Calculated properties

Compound	System	Method	Remark	Boron-11 hyperfine tensor eigenvalue closest to zero [MHz]	Principal ¹¹B hyperfine coupling constant with the second-largest absolute value [MHz]	¹¹B hyperfine tensor eigenvalue of largest magnitude [MHz]	Core-polarization contribution to the ¹¹B isotropic hyperfine coupling constant [MHz]
cubic boron nitride	complex of a substitutional carbon impurity at the boron site and a substitutional silicon impurity at the boron site, charge +1, spin 1/2, about Cs symmetry, nucleus: B with 4 N at 1.54 to 1.57 Å, 2.32 Å from the atom with the most spin, mean of 2 alike	HSE06	this charge is never the stable one; in a test radical the isotropic part was over 25% off the all-electron value	17.6	19.4	23.1	-0.71